First-principles data

- Sc3PdO (Cmcm): GAM density of states within about 0.4 eV of the Fermi level 0.859 states/eV per atom
- HfMo<sub>4</sub>Ta<sub>5</sub> (P4/mmm, #123), (101) face, 9.5 Å thick film: DFT (r2SCAN) mean distance to the nearest neighbour 2.682 Å, distance between the film's outermost nuclei 8.621 Å, shortest distance between two atoms 2.527 Å
- Au<sub>2</sub>CuNi<sub>3</sub>Sn<sub>6</sub> (P-3m1, #164), (10-10) face, 7.0 Å thick film: hybrid DFT (HSE06) computed band gap 0.00 eV
- Hf<sub>3</sub>Ir<sub>4</sub>Sb<sub>4</sub>Zr (P-42m, #111): DFT (PBEsol) volume 21.1 Å³/atom
- RhSc<sub>4</sub>Zr (C2/m, #12): PET-OMat-S (machine-learned potential) shear modulus (Hill average) 33.86 GPa, Young's modulus (Hill average) 87.41 GPa, Poisson's ratio (Hill average) 0.291, longitudinal speed of sound in a polycrystal 4.905 km/s, transverse speed of sound in a polycrystal 2.664 km/s, elastic Debye temperature 317.3 K
- Hf<sub>2</sub>InNi<sub>4</sub>Zn (P-3m1, #164): DFT (PBEsol) energy of formation -0.41 eV/atom
- RuCo6 (R-3m): PBEsol+DMFT largest lasting moment of a d shell in the paramagnet 0.731 μB, largest instantaneous moment of a d shell 1.612 μB
- Ba<sub>4</sub>Ca<sub>2</sub>PbS<sub>2</sub>Se<sub>6</sub>Sr (P1, #1): hybrid DFT (HSE06) mean electron mass 0.44 m_e